Simulation summary

formula  symmetry  method  remark  ΔE_f [eV per atom]
BaPd4Ge4  I4/m  GGA-PBEsol  -  -0.55
Cr2Pd4AgAu  I4/mmm  PET-OMat-S (machine-learned potential)  -  -0.05
AlGaTe5  Cmc21  TM  doubtful: it includes the strain energy of another functional's geometry  -0.27
NiCoSc10  P-1  WC  doubtful: it includes the strain energy of another functional's geometry  -0.09
SnMn2Sr2O8  C2/m  HSE06  -  -2.13
YSc2Al3N6  P2/m  LDA  doubtful: it includes the strain energy of another functional's geometry  -1.65
V3RuTe6  R-3  HSE06  not the ground state  -0.62
GaCd2AuO4  Aem2  r²SCAN  -  -1.08
SnNbTi2  Cmcm  LDA  doubtful: it includes the strain energy of another functional's geometry  -0.36
Pt2HfS3Se3  Cm  r2SCAN+rVV10  doubtful: it includes the strain energy of another functional's geometry  -0.83
LiPoO2Br  P21/m  BEEF-vdW  doubtful: it includes the strain energy of another functional's geometry  -1.38
GaAlAg6Mg8  I4/mmm  r²SCAN  -  -0.16